Simulation summary

According to mBEEF, Mg4Pd5Au(110) [P4/mmm] (thickness t = 9.1 Å) (remark: doubtful: it includes the strain energy of another functional's geometry) has a surface energy σ of 1.10 J/m².

According to PBEsol+D3(BJ), Mg8PSe7 [Imma] (pair arrangement: intermediate) has a total spin moment per cell of 2 μ_B and a largest local magnetic moment (spin contribution) of 0.297 μ_B.

At the DFT-PBEsol level, Sn2Zr3Se8 [C2/m] (remark: doubtful: the gap is so narrow that the bands may be inverted) shows a directional harmonic mean hole mass ⟨1/mh*⟩⁻¹ of 0.337 m0.

According to HISS, an atomically thin sheet of Zr2VSe6 [R-3] (thickness of 2 layers) has a net spin moment of 0.11 Bohr magnetons per atom.

At the MACE-MPA-0 (machine-learned potential) level, HfZrSn [Pnma] (remark: without LO-TO splitting) shows a maximum zone-center phonon frequency (no LO-TO splitting) of 157 1/cm.

At the rev-vdW-DF2 level, TiCr3Te8 [R-3m] (remark: doubtful: differences from other cells or methods may come from unequal k-meshes, smearings or other settings) shows a spin polarisation of the electronic states near the Fermi level of 39.13 %.

According to PBEsol+DMFT, TiMnIrGe [F-43m] has a largest persistent d-electron local moment in the paramagnet of 0.124 μ_B and a largest unscreened (instantaneous) d-shell local moment of 1.766 μ_B.

According to hybrid DFT (HSE06), Bi3SbO2S4 [Cm] has a calculated Eg of 2.00 eV.

According to MEAM (force field), the (001) surface of Co2Ni [I41/amd] (20.7 Å film) has a surface energy σ of 1.95 J/m².

At the vdW-DF3-opt1 level, the Bi(Se) defect (next to 1 Sn and 2 Ta) in a sheet of TaSnSSe3 (with 16.7% bismuth) shows a density of states N(E) averaged over approximately EF ± 0.4 eV of 0.295 states/eV per atom.

According to DFT (r2SCAN), RhNiCu2 [C2/m] has a density of states N(E) averaged over approximately EF ± 0.2 eV of 1.157 states/eV per atom, a mean Fermi speed of 2.819 10⁵ m/s, a GH of 76.40 GPa, a polycrystalline Young's modulus (Hill) of 204.0 GPa, a ν (Hill average) of 0.335 and a longitudinal sound speed in the polycrystalline material of 5.516 km s⁻¹.

At the HSE12 level, the Zn(Rh) defect (12-fold site) in Rh2Al5 [P63/mmc] (1/8 substitution) shows a density of states N(E) averaged over approximately EF ± 0.4 eV of 0.196 states/eV per atom.

At the DFT (r2SCAN) level, the neutral Mg(Zn) defect (site 2 of 3) in ordered Mg0.5Zn0.5Se [Cm] (24-atom simulation cell) shows an average outward breathing displacement of the defect's nearest neighbours of 0.079 Å and a displacement d_max of the most displaced host atom of 0.096 Å.

At the DFT (r2SCAN) level, a neutral Ag vacancy (10-fold site) in Ca5Ag3 [Fmmm] (32-atom cell) shows a density of states N(E) averaged over approximately EF ± 0.4 eV of 0.682 states/eV per atom.

According to DFT (LDA), a neutral Au vacancy in Ta3Au2 [I4/mmm] (25-atom cell) has a density of states N(E) averaged over approximately EF ± 0.4 eV of 0.632 states/eV per atom.

According to SevenNet-l3i5 (machine-learned potential), the N(C) defect in Y2MnAuC [P4/mmm] (1/6 substitution) has a substitution energy E_sub of -1.73 eV.